Simulation summary

With r²SCAN, we obtain for lanthanum palladium antimonide (LaPd$_{2}$Sb$_{2}$) (P4/nmm) (r2SCAN structure) an average carrier speed at the Fermi level of 6.60 ×10⁵ m/s.
Calculations on LaRhIn$_{2}$ intermetallic (Cmcm) (r2SCAN structure, axes a < c < b) with r2SCAN + SOC yield an average carrier speed at the Fermi level of 5.62 ×10⁵ m/s.
With r2SCAN + SOC, we obtain for yttrium copper antimonide (YCuSb$_{2}$) (P4/nmm) (r2SCAN structure) an average carrier speed at the Fermi level of 9.33 ×10⁵ m/s.
Calculations on ScNi$_{4}$Sn intermetallic (F$\bar{4}$3m) (r2SCAN structure) with r2SCAN + SOC yield an average carrier speed at the Fermi level of 2.74 ×10⁵ m/s.
With PBEsol, we obtain for Ca3Au (Pnma) (r2SCAN structure, axes c < a < b) an average carrier speed at the Fermi level of 3.36 ×10⁵ m/s.
With r²SCAN, we obtain for L21 Pd$_{2}$ScAl (r2SCAN structure) (remark: the lattice has imaginary phonons at 295 K in one or more functionals) an average carrier speed at the Fermi level of 6.93 ×10⁵ m/s.
With PBEsol, we obtain for SrPd4B (Pnma) (r2SCAN structure, axes b < a < c) an average carrier speed at the Fermi level of 4.90 ×10⁵ m/s.
Calculations on lead tantalum sulfide (PbTaS$_{2}$) (P6$_{3}$/mmc) (r2SCAN structure) with r²SCAN yield an average carrier speed at the Fermi level of 9.23 ×10⁵ m/s.
With HSE06, we obtain for MoNiP (P-62m) (r2SCAN structure) an average carrier speed at the Fermi level of 2.93 ×10⁵ m/s.
Calculations on LuAuIn intermetallic (P$\bar{6}$2m) (r2SCAN structure) with PBEsol yield an average carrier speed at the Fermi level of 6.26 ×10⁵ m/s.
With r²SCAN, we obtain for rock salt ScBi (r2SCAN structure) (remark: without dispersion, so weakly bound layers or chains may lie too far apart) an average carrier speed at the Fermi level of 6.71 ×10⁵ m/s.
With HSE06, we obtain for α-Ta$_{3}$Ge (r2SCAN structure) an average carrier speed at the Fermi level of 2.31 ×10⁵ m/s.
With LAK, we obtain for 413 MAX phase AlTi$_{4}$N$_{3}$ (r2SCAN structure) an average carrier speed at the Fermi level of 3.26 ×10⁵ m/s.
With LAK, we obtain for rhombohedral Ni$_{3}$Se$_{2}$ (r2SCAN structure) an average carrier speed at the Fermi level of 4.03 ×10⁵ m/s.
Calculations on hafnium cobalt phosphide (Hf$_{2}$CoP) (P2$_{1}$/m) (r2SCAN structure, axes b < a < c) with LAK yield an average carrier speed at the Fermi level of 3.92 ×10⁵ m/s.
Calculations on RuSn$_{2}$ intermetallic (I4/mcm) (r2SCAN structure) with PBEsol yield an average carrier speed at the Fermi level of 6.30 ×10⁵ m/s.